Simulation summary

| compound | space group | case | functional | remark | result |
|---|---|---|---|---|---|
| germanium monoselenide (GeSe) | R-3m | ultrathin sheet, layer count 1 | LDA (VWN) | doubtful | hole eff. mass (directional harmonic avg.) 1.637 m₀ |
| Sc₃Zr₅N₈ | R-3m | As on the N site (next to 3 Sc and 3 Zr), substituted fraction x = 1/16 | r2SCAN+rVV10 | - | DOS within ~0.4 eV of EF 0.266 states/eV per atom |
| Ru7CuAl6 | P4/mmm | - | PET-OMat-S (machine-learned potential) | - | G_VRH 91.08 GPa; polycrystalline Young's modulus (Hill) 236.6 GPa; elastic constant C11 271.1 GPa; elastic constant C12 159.3 GPa; elastic constant C13 158.4 GPa; elastic constant C33 268.2 GPa |
| YNi₂Zn₃ | P6/mmm | neutral Zn antisite on the Y site, periodic cell with 36 atoms | MS1 | - | DOS within ~0.4 eV of EF 0.584 states/eV per atom |
| Ta₃Nb₅P₈ | Cm | neutral vacancy on the P sublattice (site 4 of 8), 32-atom simulation cell, with respect to the elemental phases | rMS-RPBEl | doubtful: it includes the strain energy of another functional's geometry | ΔEf 4.3 eV |
| Ag7Al | P-1 | neutral Ag vacancy (site 3 of 4), 24-atom cell, Ag-rich | r2SCAN+rVV10 | - | ΔEf 0.9 eV |
| Hf₂NbC₃ | P-3m1 | Ti on the Hf site, substituted fraction x = 1/8 | r2SCAN+rVV10 | doubtful: it includes the strain energy of another functional's geometry | substitution energy 0.5 eV |
| Rb₂CdF₂Cl₂ | I4/mmm | - | LDA | - | calculated E_gap 3.5 eV |
| CaGe₃(100) | I4/mmm | 7.6 Å thick film | r2SCAN | - | DOS within ~0.2 eV of EF 0.384 states/eV per atom |
| Nb₅Cu(101) | P4/mmm | 12.4 Å thick film | HSE06 | doubtful: it includes the strain energy of another functional's geometry | surface energy γ 2.5 J m-2 |
| Fe₂Pt₃Al(010) | Cmmm | 11.7 Å thick film | PBEsol | - | DOS within ~0.2 eV of EF 0.675 states/eV per atom; spin polarization around the Fermi energy -51.40 %; largest atomic spin magnetic moment 3.111 μB |
| Ag6Cu | Immm | - | EAM (force field) | - | bulk modulus B0 111 GPa |
| Mg₂Cd₅STe₆ | Cm | Br on the Te site (site 5 of 6), substituted fraction x = 1/12 | LDA | - | calculated widest band gap in the vicinity of the Fermi level 0.549 eV; calculated HOMO-LUMO energy gap ΔEHL 0.000 eV |
| Heusler NbCo₂Al(110) | - | 4.2 Å thick film | PBEsol | - | E_vac − EF 4.4 eV |
| TaNb₄Mo₅ | P4/mmm | - | SevenNet-l3i5 (machine-learned potential) | without LO-TO splitting | highest Γ-point phonon frequency 202 cm⁻¹ |
| HfRu₃C | Pm-3m | - | r2SCAN+SOC | - | DOS within ~0.4 eV of EF 0.300 states/eV per atom |